Simulation summary

r²SCAN+D3(BJ)-ATM gives alpha-LiSiNO (-3.6% uniaxial strain along [010]) a CBM effective mass of 0.50 m0.